Calculated properties

ZrMo2N4 in Pbcm | r2SCAN | theoretical density: 7.11 g cm⁻³ | energy above the lowest-energy combination of other phases: -152 meV per atom | crystal binding energy relative to isolated atoms: 6.29 eV per atom
SnMoO4 in C2 | r2SCAN | theoretical density: 4.09 g cm⁻³ | energy above the lowest-energy combination of other phases: 131 meV per atom | crystal binding energy relative to isolated atoms: 5.23 eV per atom
Ag3Sn5Bi2 in Pm | r²SCAN+rVV10 | theoretical density: 7.49 g cm⁻³ | energy above the lowest-energy combination of other phases: 29 meV per atom | crystal binding energy relative to isolated atoms: 3.16 eV per atom | electronic density of states at the Fermi level N(E_F): 0.15 per eV per atom
Pt2CrO7 in P-3 | r²SCAN+rVV10 | theoretical density: 7.59 g cm⁻³ | energy above the lowest-energy combination of other phases: 72 meV per atom | crystal binding energy relative to isolated atoms: 4.60 eV per atom
aluminium trifluoride in I4_132 | r2SCAN | theoretical density: 2.25 g cm⁻³ | energy above the lowest-energy combination of other phases: 138 meV per atom | crystal binding energy relative to isolated atoms: 5.29 eV per atom; vs experimental value: AlF3 (R-3c): cohesive energy 510 kcal/mol (298 K); AlF3 (trigonal, R-3c): density 3.1 g/cm³
SmCr2Si2 in I4/mmm | r2SCAN | theoretical density: 5.89 g cm⁻³ | electronic density of states at the Fermi level N(E_F): 0.418 per eV per atom
PdGa in Pm-3m | r2SCAN | theoretical density: 10.03 g cm⁻³ | crystal binding energy relative to isolated atoms: 4.03 eV per atom | electronic density of states at the Fermi level N(E_F): 0.319 per eV per atom
In2SnO5 in P-1, NSP calculation | r²SCAN+rVV10 | theoretical density: 7.20 g cm⁻³ | crystal binding energy relative to isolated atoms: 4.72 eV per atom
Cs3MnCl5 in I4/mcm | r²SCAN+U+rVV10 | theoretical density: 3.44 g cm⁻³ | energy above the lowest-energy combination of other phases: 18 meV per atom; vs experimental value: density 3.35 g/cm³ (Cs3CoCl5 type, directly measured)
LaAl3Te6 in P4/ncc | r²SCAN+rVV10 | theoretical density: 4.94 g cm⁻³ | energy above the lowest-energy combination of other phases: 8 meV per atom | crystal binding energy relative to isolated atoms: 3.91 eV per atom
BiGeRuO6 in P312 | r²SCAN+rVV10 | theoretical density: 7.23 g cm⁻³ | crystal binding energy relative to isolated atoms: 4.84 eV per atom
VMo2Cr in Pmna | r2SCAN | theoretical density: 8.45 g cm⁻³ | energy above the lowest-energy combination of other phases: 329 meV per atom | crystal binding energy relative to isolated atoms: 4.62 eV per atom | electronic density of states at the Fermi level N(E_F): 0.63 per eV per atom